First-principles data

collision-limit rate theory on r2SCAN-D4//ωB97X-D3(BJ) predicts that the gas-phase formation of TiH$_{4}$ and AlH$_{2}$I from TiH$_{3}$I and AlH$_{3}$ via ligand exchange (remark: not checked against measurements; no saddle was found, and the real rate may be far lower; the pair may be trapped as a complex) has a log10 of the upper-bound bimolecular rate constant in cm³/(molecule·s) at 100 °C (high-pressure limit) of -17.0, a log10 of the upper-bound bimolecular rate constant in cm³/(molecule·s) at 200 °C (high-pressure limit) of -15.4, a log10 of the upper-bound bimolecular rate constant in cm³/(molecule·s) at 300 °C (high-pressure limit) of -14.3 and a log10 of the upper-bound bimolecular rate constant in cm³/(molecule·s) at 400 °C (high-pressure limit) of -13.6.